crystal & symmetry & case & theory & result \\
\hline
Al2 As3 In2 N1 & P3m1 & on the lattice of In2Al2NP3 & r²SCAN & nearest-neighbor distance averaged over all atoms 2.297 Å; average distance from the As site to its 4 nearest neighbors 2.420 Å \\
CuAu-I-type IrMn & - & +5.4% shear strain between [110] and [001] & r²SCAN & nearest-neighbor distance averaged over all atoms 2.579 Å; minimum first-shell coordination distance d_min of Mn 2.579 Å; maximum first-shell Mn–neighbour separation r_max 2.762 Å \\
Ba4 Cl1 Sb1 Te2 & I4/mmm & on the lattice of Sr4SbTe2Cl & HSE06 & nearest-neighbor distance averaged over all atoms 3.298 Å; average distance from the Ba site to its 6 nearest neighbors 3.314 Å \\
Ag1 In1 Pd1 Sc1 & I-4m2 & on the lattice of ScIrPdIn & r²SCAN & nearest-neighbor distance averaged over all atoms 2.812 Å; average distance from the Ag site to its 12 nearest neighbors 2.909 Å \\
O5 Ra4 Sr1 & I4/m & on the lattice of Ba4SrO5 & r²SCAN & nearest-neighbor distance averaged over all atoms 2.622 Å; average distance from the Ra site to its 6 nearest neighbors 2.775 Å \\
Bi1 Sb2 Sr2 & Immm & on the lattice of Ba2BiSb2 & PBEsol & nearest-neighbor distance averaged over all atoms 3.296 Å; average distance from the Sr site to its 8 nearest neighbors 3.594 Å \\
B1 F1 S1 & R3m & on the lattice of BSeF & r²SCAN+D3(BJ) & nearest-neighbor distance averaged over all atoms 1.578 Å; average distance from the S site to its 3 nearest neighbors 2.050 Å \\
Lu2 O7 Zr2 & Fd-3m & on the lattice of La2Zr2O7 & HSE06 & nearest-neighbor distance averaged over all atoms 2.181 Å; average distance from the Lu site to its 8 nearest neighbors 2.530 Å \\
ordered Sn0.75Ge0.25Se & Pm & -2.25% uniaxial strain along [010], other dimensions held & r²SCAN+rVV10 & nearest-neighbor distance averaged over all atoms 2.671 Å; minimum first-shell coordination distance d_min of Se 2.549 Å; maximum first-shell Se–neighbour separation r_max 2.799 Å \\
Ba4 Cl1 H1 N2 & R-3m & on the lattice of Sr4N2HCl & r²SCAN & nearest-neighbor distance averaged over all atoms 2.722 Å; average Ba-site bond length (first coordination sphere) 2.676 Å \\
CdHg3Te4 & P-4m2 & on the lattice of MgHg3Te4 & r²SCAN & nearest-neighbor distance averaged over all atoms 2.832 Å; average distance from the Cd site to its 4 nearest neighbors 2.829 Å \\
Cs4 Cu1 O2 Rb1 Te1 & P4/mmm & +2.25% shear strain between [110] and [001] & HSE06 & nearest-neighbor distance averaged over all atoms 2.688 Å; minimum first-shell coordination distance d_min of Cu 1.799 Å; maximum first-shell Cu–neighbour separation r_max 1.799 Å \\
B1 P1 Si2 & I-42d & +2.4% uniaxial strain along [100], other dimensions held & r²SCAN & nearest-neighbor distance averaged over all atoms 2.100 Å; minimum first-shell coordination distance d_min of Si 2.030 Å; maximum first-shell Si–neighbour separation r_max 2.031 Å \\
Mo1 P1 Ru1 & P-62m & on the lattice of ZrRuP & r²SCAN & nearest-neighbor distance averaged over all atoms 2.450 Å; average distance from the Mo site to its 15 nearest neighbors 2.988 Å \\
As1 Cs1 P2 Zn4 & P4/mmm & on the lattice of CsCd4P2As & r²SCAN & nearest-neighbor distance averaged over all atoms 2.735 Å; average distance from the Zn site to its 8 nearest neighbors 2.882 Å \\
Ag1 Hf1 In1 & P6_3/mmc & on the lattice of HfPdIn & r²SCAN & nearest-neighbor distance averaged over all atoms 2.789 Å; average distance from the Ag site to its 11 nearest neighbors 2.958 Å \\
C1 Ge2 Si3 & I-4m2 & -3.6% uniaxial strain along [110], other dimensions held & r²SCAN & nearest-neighbor distance averaged over all atoms 2.164 Å; minimum first-shell coordination distance d_min of C 2.032 Å; maximum first-shell C–neighbour separation r_max 2.032 Å \\
Al1 Cs2 F6 Rb1 & R-3 & on the lattice of Cs2RbRhF6 & PBEsol & nearest-neighbor distance averaged over all atoms 2.215 Å; average distance from the Al site to its 6 nearest neighbors 1.842 Å \\
Nb3WO8 & Pm-3m & +2.4% uniaxial strain along [111], other dimensions held & r²SCAN & nearest-neighbor distance averaged over all atoms 2.130 Å; minimum first-shell coordination distance d_min of W 2.114 Å; maximum first-shell W–neighbour separation r_max 2.131 Å \\
As1 K1 Li2 & R3m & on the lattice of KLi2P & r²SCAN & nearest-neighbor distance averaged over all atoms 2.638 Å; average distance from the As site to its 6 nearest neighbors 2.528 Å \\
Bi3 Ga1 P4 & Pm & on the lattice of In3GaP4 & r²SCAN & nearest-neighbor distance averaged over all atoms 2.444 Å; average distance from the Bi site to its 4 nearest neighbors 2.896 Å \\
Sc3GaC & P63/mmc & on the lattice of Sc3GaO & r²SCAN & nearest-neighbor distance averaged over all atoms 2.358 Å; average distance from the C site to its 6 nearest neighbors 2.182 Å \\
Cu1 Nb1 O3 & C2/m & +3% biaxial strain in the (100) plane, other dimensions held & r²SCAN & nearest-neighbor distance averaged over all atoms 1.865 Å; minimum first-shell coordination distance d_min of O 1.799 Å; maximum first-shell O–neighbour separation r_max 2.088 Å \\
Al2 As2 In1 N1 & Imm2 & -2.25% biaxial strain in the (100) plane, other dimensions held & HSE06 & nearest-neighbor distance averaged over all atoms 2.099 Å; minimum first-shell coordination distance d_min of N 1.846 Å; maximum first-shell N–neighbour separation r_max 1.846 Å \\